Simulation summary

formula	case	functional	result
third activated complex of the reaction in which an aqueous HF₂⁻ ion breaks the zirconium–oxygen bond of the ZrO₂ model compound Zr(OH)₂F-OZr(OH)₃	3 further explicit waters, etchant at 1 mol/L, a path on which the metal first binds the new group; at this point: Zr-O breaks	ωB97M-V/SMD//B3LYP-D4	Zr-O Wiberg bond order (bond to the leaving group) 0.05; intrinsic atomic orbital charge on the central Zr 1.87 e; intrinsic atomic orbital charge on the leaving O -0.85 e
third intermediate in the aqueous cleavage of the Zr-O bond of ZrF3-OZr(OH)3 (a cluster model of ZrO2) by H2O2 (keeping its O-O bond)	3 further explicit waters, etchant at 1 mol/L, a path on which the metal first binds the new group; at this point: with the bond whole and a new group other than water on the metal	ωB97M-V/SMD//B3LYP-D4	Zr-O Wiberg bond order (bond to the leaving group) 0.46; intrinsic atomic orbital charge on the central Zr 1.85 e; intrinsic atomic orbital charge on the leaving O -0.82 e
TS2 (Zr(OH)₃-OZr(OH)₃ + HBr, Zr–O cleavage, ZrO₂ cluster model, aq.)	3 further explicit waters, etchant at 1 mol/L, its parts already together, a path on which the metal first binds the new group; at this point: Zr-O breaks	ωB97M-V/SMD//B3LYP-D4	Zr-O Wiberg bond order (bond to the leaving group) 0.05; intrinsic atomic orbital charge on the central Zr 1.67 e; intrinsic atomic orbital charge on the leaving O -0.82 e
third transition state in the aqueous cleavage of the Zr-O bond of Zr(OH)3-OZr(OH)3 (a cluster model of ZrO2) by H2O2 (keeping its O-O bond)	3 further explicit waters, etchant at 1 mol/L, a path on which the metal first binds the new group; at this point: Zr-O forms and 3 H transfers	ωB97M-V/SMD//B3LYP-D4	Zr-O Wiberg bond order (bond to the leaving group) 0.81; intrinsic atomic orbital charge on the central Zr 1.74 e; intrinsic atomic orbital charge on the leaving O -0.84 e; Zr-O Wiberg bond order (forming bond) 0.31